{"formula": "clean (010)-oriented NiSi surface (Pnma convention, b shorter than a and c)", "case": "surface Ni atom (bonded to 4 Si, and to C of the adsorbate; 0.1 Å above the adsorbate-free surface's top heavy atom) beside intact adsorbed Co(CO)3(NO), coverage 0.89 per nm²", "xc": "RPBE ΔSCF on r2SCAN+rVV10 geometries", "remark": "its lab check passed, but had no case like this; the thin slab distorts; the surface is metastable, as it has a lower form; partly dissociated, with a bond stretched by over 18%; its calibration, in a metal, may not carry over; a bond of the surface opens", "core-level Ni 2p3/2 binding energy (from the Fermi level, calibrated to one measured line) [eV]": 853.24}
{"formula": "alpha-Si₃N₄", "case": "Li atom occupying a Si lattice site (Li_Si), on the 6c site with 4 N neighbours at a mean 1.74 Å", "xc": "r²SCAN", "remark": "this charge state isn't settled", "distance from the Li atom to its nearest neighbour, N (charge -1) [Å]": 1.87, "displacement of the Li atom from the lattice site (charge -1) [Å]": 1.13, "distance from the Li atom to its nearest neighbour, N (charge -2) [Å]": 1.84, "displacement of the Li atom from the lattice site (charge -2) [Å]": 0.16, "distance from the Li atom to its nearest neighbour, N (charge -3) [Å]": 1.88, "displacement of the Li atom from the lattice site (charge -3) [Å]": 0.05}
{"formula": "NH adlayer on the Al/Ir-terminated IrAl(110) surface", "case": "1.02 nm² cell", "xc": "r2SCAN+rVV10//rev-vdW-DF2", "remark": "not checked against measurements; the surface itself rearranges", "mean formation energy per adsorbate (9.8 per nm², against NH3(g) and H2(g)) [eV]": -0.10, "mean formation energy per adsorbate (11.7 per nm², against NH3(g) and H2(g)) [eV]": 0.07, "mean formation energy per adsorbate (12.7 per nm², against NH3(g) and H2(g)) [eV]": 0.19, "mean formation energy per adsorbate (13.7 per nm², against NH3(g) and H2(g)) [eV]": 0.34}
{"formula": "dehydrated amorphous SiO₂ with strained, exposed Si sites and 1.4 free OH/nm²", "case": "surface O atom (bonded to 2 Si, and to Zr of the adsorbate; 1.4 Å below the adsorbate-free surface's top heavy atom) beside reacted Zr(NEtMe)4 (split into C9H24N3Zr (on O and Si) and C3H8N (on Si)), coverage 0.69 per nm²", "xc": "HSE06 ΔSCF on r2SCAN+rVV10 geometries", "remark": "its lab check passed, but had no case like this; one small patch, and a learned potential made the glass; the surface is metastable, as it has a lower form; other products may be lower", "core-level O 1s binding energy (from the vacuum level of the adsorbate-free surface, calibrated to one measured line) [eV]": 537.79, "core-level O 1s binding-energy shift (relative to the substrate's own line) [eV]": -0.37}
{"formula": "gas-phase reaction Al(N(CH3)2)F2 → Al(N(CH3)2)F + F", "xc": "r2SCAN+rVV10//PBE0-D3(BJ)", "remark": "not checked against measurements", "reaction enthalpy at 298 K [kJ/mol]": 645.9}
{"formula": "electron-induced heterolytic cleavage SiFCl₃ → SiFCl₂⁺ + Cl⁻ in the gas phase", "xc": "ωB97M-V//ωB97X-D3(BJ)", "remark": "not checked against measurements", "thermochemical threshold energy at 0 K [eV]": 9.33}
{"formula": "gaseous TaCl(NH2)⁺", "case": "triplet, cation of: amidochlorotantalum", "xc": "B2GP-PLYP-D3(BJ)//ωB97X-D3(BJ)", "remark": "the singlet is spin-contaminated, so the true gap is probably about twice this; a ground state's spin is unsure", "electronic energy of the singlet relative to the triplet [eV]": 0.12}
{"formula": "Hdmpd adsorbed on Ru(10-11)", "case": "Hdmpd: 2,4-dimethyl-1,3-pentadiene", "xc": "rev-vdW-DF2", "remark": "this method missed its lab check on binding energies", "harmonic free energy of adsorption at 10 Pa (200 °C) [eV]": -1.33, "harmonic free energy of adsorption at 10 Pa (300 °C) [eV]": -1.02, "harmonic free energy of adsorption at 10 Pa (400 °C) [eV]": -0.72}
{"formula": "α-PbO2-type TiO2 with 2 Bi for Ti and 1 O vacancy in 16 formula units", "case": "lowest arrangement found, stress-free, space group P1", "xc": "HSE06 on r2SCAN+rVV10 geometries", "remark": "not checked against measurements; the α-PbO2-type cell is partly reconstructed; the α-PbO2-type cell's phonons weren't tested", "computed band gap [eV]": 3.2}
{"formula": "isolated system of one neutral chlorine atom and one neutral strontium atom", "case": "lowest electronic state found, relative to the separate atoms", "xc": "scalar-relativistic LDA", "remark": "not checked against measurements", "interaction energy (1.8 Å apart) [eV]": 1.885, "interaction energy (2 Å apart) [eV]": -2.196, "interaction energy (2.2 Å apart) [eV]": -4.042}
{"formula": "BH₂ adsorbate on Rh(211)", "xc": "optB88-vdW//rev-vdW-DF2", "remark": "the same calculation in rev-vdW-DF2 missed its lab check", "formation energy (against BH3(g) and H2(g)) [eV]": -2.34}
{"formula": "amorphous In-Ga oxide (In:Ga = 2:1)", "case": "O atom (bonded to 2 In and 2 Ga; 3.77 Å from the defect) at interstitial H (charge +1; as a hydroxyl; nearest metals Ga at 2.5 Å, Ga at 2.6 Å, Ga at 2.6 Å, In at 2.8 Å and In at 2.9 Å)", "xc": "LAK on r2SCAN geometries", "remark": "such values missed their lab check; a learned potential made the glass", "quadrupole coupling C_Q of ¹⁷O [MHz]": -1.69}
{"formula": "near-interface oxygen vacancy in a-HfO₂/a-InGaZn₄O₇", "case": "0.9 Å into the amorphous InGaZn4O7 from interface 2, total charge 0, reaction: the O vacancy + H2 → 2 H on its cations", "xc": "HISS + transition-state theory with a kT/h prefactor", "remark": "one path at one site in one model; an end point may not be fully relaxed; more than one step, with one saddle converged; not checked against measurements", "log10 of the zero-point-corrected forward rate per second (at 125 °C)": 8.0, "log10 of the zero-point-corrected forward rate per second (at 400 °C)": 10.3, "log10 of the zero-point-corrected reverse rate per second (at 125 °C)": 0.5, "log10 of the zero-point-corrected reverse rate per second (at 400 °C)": 5.8}
{"formula": "bare (110) face of RuAl", "case": "surface Al atom (bonded to 6 Ru and 3 Al, and to C and Ru of the adsorbate; level with the adsorbate-free surface's top heavy atom) beside intact adsorbed tricarbonyl(2,3-dimethylbutadiene)ruthenium, coverage 1.00 per nm²", "xc": "r2SCAN ΔSCF on r2SCAN+rVV10 geometries", "remark": "its lab check passed, but had no case like this; its calibration, in a metal, may not carry over; at best metastable, as a reacted form is lower", "core-level Al 2p3/2 binding energy (from the Fermi level, calibrated to one measured line) [eV]": 72.07}
{"formula": "unsupported (111) nanosheet comprising 5 cationic layers of orthorhombic Pca21-HfO₂", "case": "polar axis c, with 1 × (O replaced by 2 F) on each face per 45 Å² cell", "xc": "r2SCAN+rVV10", "remark": "not checked against measurements", "mean bond length of F bound to 1 cation (at the polarization's positive face) [Å]": 1.94, "mean Bader charge of F bound to 1 cation (at the polarization's positive face) [e]": -0.72, "mean bond length of F bound to 2 cations (at the polarization's positive face) [Å]": 2.15, "mean Bader charge of F bound to 2 cations (at the polarization's positive face) [e]": -0.77, "mean bond length of O bound to 3 cations (at the polarization's positive face) [Å]": 2.14, "mean Bader charge of O bound to 3 cations (at the polarization's positive face) [e]": -1.32}
{"formula": "beta-WB", "sg": "Cmcm", "xc": "PBEsol", "remark": "not checked against measurements", "squared Drude plasma energy (along a) [eV²]": 44.7, "squared Drude plasma energy (along b) [eV²]": 54.2, "squared Drude plasma energy (along c) [eV²]": 65.2}
{"formula": "fluorinated wurtzite ZnO(0001), with 5.6 bridging F per nm²", "case": "band of the symmetric Zn-F stretch of F bonded to three Zn (mixed with the motion of the slab's own bonds; 6 modes per cell), 1.1 nm² cell", "xc": "PBEsol", "remark": "not checked against measurements; the slab has an unscreened polarization field; less sure, as it couples to atoms that were held; rough, from few k-points", "infrared intensity (per cell, summed over both in-plane directions) [km/mol]": 58}
{"formula": "gas-phase dissociative electron attachment e⁻ + ScCl3(OMe2) → ScCl2(OMe2) + Cl⁻", "xc": "r2SCAN-D4//ωB97X-D3(BJ)", "remark": "not checked against measurements", "thermochemical threshold energy at 0 K [eV]": 1.72}
{"formula": "dissociation of adsorbed cyclo[CH₂CH₂CH₂CH₂CHCH] into cyclo[CH₂CH₂CH₂CHCHCH]* and H* on Cu(111)", "xc": "RPBE//rev-vdW-DF2", "remark": "not checked against measurements", "reaction energy (each species adsorbed separately) [eV]": 0.94}
{"formula": "clean (2 × 1) Si(001) surface", "case": "band of the As-H stretch of AsH2 bonded to Si (2 modes per cell) at the reacting site after the step AsH3(g) → AsH2* + H* (at the two atoms of one dimer (bare Si and bare Si)), 2.4 nm² cell", "xc": "PBEsol", "remark": "the product may have lower forms", "mean length of the stretching bonds [Å]": 1.539}
{"formula": "gas-phase reaction Sc(SMe)3 → Sc(SMe)2 + SMe", "xc": "CCSD(T)//PBE0-D3(BJ)", "remark": "not checked against measurements", "bond dissociation enthalpy at 298 K [kJ/mol]": 372.1}
{"formula": "amorphous-phase InGaZnO₄", "case": "In atom (bonded to 5 O; 3.71 Å from the defect) at interstitial H (charge -1; as H on metal; nearest metals Zn at 1.6 Å, Zn at 1.7 Å, Ga at 2.5 Å, Ga at 2.8 Å and In at 3.5 Å)", "xc": "r²SCAN", "remark": "such values missed their lab check, which had only other elements; a learned potential made the glass; usually not the lowest form at this charge; includes a lasting rearrangement of the glass", "quadrupole coupling C_Q of ¹¹⁵In [MHz]": 187, "field-gradient asymmetry η": 0.31}
{"formula": "the aqueous equilibrium C8H6O4 ⇌ C8H5O4⁻ + H⁺", "case": "ligand, in any protonation state: phthalate", "xc": "LC-ωPBE-D3(BJ)/SMD//B3LYP-D4 with no outer waters and a literature proton hydration energy", "remark": "the same calculation in ωB97M-V/SMD missed its lab check; the method's mean absolute error on like measurements is 3.8 log units", "pKa at 25 °C": 6.1}
{"formula": "CoSi", "sg": "P2₁3", "case": "antisite Co on the Si sublattice (Co_Si)", "xc": "r²SCAN", "relaxation volume (216-site supercell) [Å³]": 2.5, "distance from the defect atom to the nearest Co atom [Å]": 2.35, "displacement of the Co defect atom from the center of its site [Å]": 0.06, "Bader charge of the Co defect atom [e]": 0.23, "local magnetic moment of the Co defect atom along the cell's [μB]": 1.91}